A Ga atom (neighbours O at 1.82, 1.82, 1.87 and 1.89 Å; nearest metal Ga at 2.93 Å; 2.61 Å from the defect) at interstitial H (charge +1; as a hydroxyl; nearest metals Ga at 2.4 Å, Zn at 2.6 Å, Ga at 2.6 Å, Ga at 3.1 Å and Zn at 3.1 Å) in amorphous InGaZnO₄ was studied in DFT (r2SCAN) (remark: not checked against measurements; a learned potential made the glass; without the cell's charged background, about 0.2 eV higher per unit of positive charge; with the core hole its sign may differ), where its ΔEB(Ga 1s, initial state) with respect to the pristine-film Ga average equals 0.42 eV and its ΔEB(Ga 1s, initial state) with respect to the same site in the defect-free cell equals 0.49 eV.